First-principles data

Within HSEsol, a (001)-oriented film of Cu$_{4}$Pt (about 7 Å thick, with Co for the outermost Cu) is found to have a density of states N(E) averaged over approximately E$_{F}$ ± 0.2 eV of 0.268 states/eV per atom, an electron spin polarization in an energy window around E$_{F}$ of -24.45 % and a maximum local spin moment of 2.406 Bohr magnetons. the (10$\bar{1}$1) trigonal Al$_{2}$ScSi$_{2}$ surface in P$\bar{3}$m1, #164 (9.3 Å film) was studied in SCAN+rVV10, where its density of states N(E) averaged over approximately E$_{F}$ ± 0.2 eV equals 0.353 states/eV per atom. the (100) tetragonal Nb$_{2}$TaGe$_{2}$ surface in P4/mbm, #127 (10.2 Å film) was studied in MS0, where its density of states N(E) averaged over approximately E$_{F}$ ± 0.2 eV equals 0.530 states/eV per atom. Within SCAN+rVV10, the (0001) surface of Au6GeBi2 in P-3m1 (11.6 Å film) is found to have a density of states N(E) averaged over approximately E$_{F}$ ± 0.2 eV of 0.366 states/eV per atom. The (101) surface of Nb5Mo4Al in P4/mmm (9.5 Å film) was studied in DFT-r2SCAN, where its density of states N(E) averaged over approximately E$_{F}$ ± 0.2 eV equals 0.926 states/eV per atom. Within DFT (LDA), the (110) cubic AlNi$_{2}$Ta surface in Fm$\bar{3}$m, #225 (10.5 Å film) is found to have a density of states N(E) averaged over approximately E$_{F}$ ± 0.2 eV of 0.657 states/eV per atom. Within DFT (LDA), the (100) orthorhombic CuPt$_{2}$ surface in Cmcm, #63 (7.5 Å film) is found to have a density of states N(E) averaged over approximately E$_{F}$ ± 0.2 eV of 1.198 states/eV per atom. LaCrAs2 in R-3m was studied in DFT-HSE06, where its density of states N(E) averaged over approximately E$_{F}$ ± 0.2 eV equals 0.068 states/eV per atom, its electron spin polarization in an energy window around E$_{F}$ equals -28.37 % and its maximum local spin moment equals 3.390 Bohr magnetons. A (110)-oriented film of SnAs (about 12 Å thick, with Ge for the outermost Sn) was studied in DFT-PBEsol (remark: doubtful), where its density of states N(E) averaged over approximately E$_{F}$ ± 0.2 eV equals 0.375 states/eV per atom. Within DFT-r2SCAN, the (10$\bar{1}$1) hexagonal Co$_{6}$TaGe$_{6}$ surface in P6/mmm, #191 (7.5 Å film) is found to have a density of states N(E) averaged over approximately E$_{F}$ ± 0.2 eV of 0.634 states/eV per atom. the (100) orthorhombic InAg$_{2}$Au$_{3}$ surface in Pmmn, #59 (4.8 Å film) was studied in r²SCAN+SOC (remark: doubtful), where its density of states N(E) averaged over approximately E$_{F}$ ± 0.2 eV equals 0.430 states/eV per atom. the (110) cubic GaCoFeSi surface in F$\bar{4}$3m, #216 (3.9 Å film) was studied in DFT-r2SCAN (remark: doubtful: the cells may be in different spin or electronic states, so their differences needn't come from the stated change), where its density of states N(E) averaged over approximately E$_{F}$ ± 0.2 eV equals 0.649 states/eV per atom. Within DFT-PBEsol, the (110) tetragonal MnN surface in I4/m, #87 (15.8 Å film) is found to have a density of states N(E) averaged over approximately E$_{F}$ ± 0.2 eV of 0.727 states/eV per atom. The (100) surface of UPd2Ge2 in I4/mmm (4.1 Å film) was studied in DFT-PBEsol (remark: not the ground state), where its density of states N(E) averaged over approximately E$_{F}$ ± 0.2 eV equals 1.703 states/eV per atom and its electron spin polarization in an energy window around E$_{F}$ equals 58.81 %. The (110) surface of ScPtAgIn in F-43m (7.0 Å film) was studied in r²SCAN+SOC (remark: doubtful), where its density of states N(E) averaged over approximately E$_{F}$ ± 0.2 eV equals 0.492 states/eV per atom. tetragonal ZnNiRhHf in I$\bar{4}$m2, #119 was studied in optB86b-vdW, where its density of states N(E) averaged over approximately E$_{F}$ ± 0.2 eV equals 0.357 states/eV per atom and its mean Fermi velocity ⟨v$_{F}$⟩ equals 5.579 10⁵ m/s. Within r²SCAN+rVV10, the (110) tetragonal AlCo$_{2}$W surface in P4/mmm, #123 (9.6 Å film) is found to have a density of states N(E) averaged over approximately E$_{F}$ ± 0.2 eV of 0.707 states/eV per atom. Within DFT (LDA), a (100)-oriented film of Sn$_{2}$AgLa$_{2}$ (about 8 Å thick (on the ordered crystal's own axes)) is found to have a density of states N(E) averaged over approximately E$_{F}$ ± 0.2 eV of 0.777 states/eV per atom. Ba3Pd2Ga2 in Immm was studied in DFT-r2SCAN, where its density of states N(E) averaged over approximately E$_{F}$ ± 0.2 eV equals 0.582 states/eV per atom. the (100) monoclinic InAu$_{4}$Pd surface in C2/m, #12 (13.0 Å film) was studied in MVS, where its density of states N(E) averaged over approximately E$_{F}$ ± 0.2 eV equals 0.335 states/eV per atom. Within DFT-PBEsol, the (100) tetragonal NiLaGeN surface in P4/nmm, #129 (5.7 Å film) is found to have a density of states N(E) averaged over approximately E$_{F}$ ± 0.2 eV of 0.469 states/eV per atom. Within optB86b-vdW, cubic AlMn in Pm$\bar{3}$m, #221 is found to have a density of states N(E) averaged over approximately E$_{F}$ ± 0.2 eV of 1.193 states/eV per atom, a mean Fermi velocity ⟨v$_{F}$⟩ of 2.308 10⁵ m/s, an electron spin polarization in an energy window around E$_{F}$ of -63.75 % and a maximum local spin moment of 1.988 Bohr magnetons. Experimentally, AlMn (τ, P4/mmm) has an ordered moment of 1.94 μB (for Mn). Ba2PdGa2 in C2/m was studied in DFT-PBEsol, where its density of states N(E) averaged over approximately E$_{F}$ ± 0.2 eV equals 0.766 states/eV per atom. Within DFT-HSE06, the (001) cubic HfB$_{12}$ surface in Fm$\bar{3}$m, #225 (7.3 Å film) is found to have a density of states N(E) averaged over approximately E$_{F}$ ± 0.2 eV of 0.169 states/eV per atom. the (110) tetragonal W$_{3}$VTa$_{2}$ surface in P4/mmm, #123 (8.9 Å film) was studied in r²SCAN+SOC, where its density of states N(E) averaged over approximately E$_{F}$ ± 0.2 eV equals 0.863 states/eV per atom. The (110) surface of Ba3LaAg4 in P4/mmm (8.3 Å film) was studied in DFT-HSE06, where its density of states N(E) averaged over approximately E$_{F}$ ± 0.2 eV equals 0.843 states/eV per atom. tetragonal CrRb$_{2}$Cl$_{4}$ in I4/mmm, #139 was studied in r²SCAN-L, where its density of states N(E) averaged over approximately E$_{F}$ ± 0.2 eV equals 0.131 states/eV per atom, its electron spin polarization in an energy window around E$_{F}$ equals 100 % and its maximum local spin moment equals 3.726 Bohr magnetons. Experiment gives it an ordered moment of 3.8 μB (K2NiF4 type, for Cr, 4.3 K, neutron scattering). monoclinic Zn$_{4}$Ag in C2/m, #12 was studied in vdW-DF-cx, where its density of states N(E) averaged over approximately E$_{F}$ ± 0.2 eV equals 0.282 states/eV per atom. the (110) tetragonal Ni$_{5}$Ir$_{4}$ surface in I4/mmm, #139 (5.5 Å film) was studied in DFT-HSE06, where its density of states N(E) averaged over approximately E$_{F}$ ± 0.2 eV equals 1.081 states/eV per atom. Within SCAN+rVV10, a freestanding sheet of hexagonal Ni$_{2}$AsSe$_{2}$ in P6$_{3}$/mmc, #194 (2 layers) is found to have a density of states N(E) averaged over approximately E$_{F}$ ± 0.2 eV of 0.468 states/eV per atom. the (101) tetragonal ScLa$_{4}$ surface in I4/mmm, #139 (10.7 Å film) was studied in DFT-r2SCAN, where its density of states N(E) averaged over approximately E$_{F}$ ± 0.2 eV equals 1.612 states/eV per atom. Within DFT-HSE06, the (110) tetragonal Al$_{5}$Rh$_{4}$Ta surface in P4/mmm, #123 (6.2 Å film) is found to have a density of states N(E) averaged over approximately E$_{F}$ ± 0.2 eV of 0.458 states/eV per atom.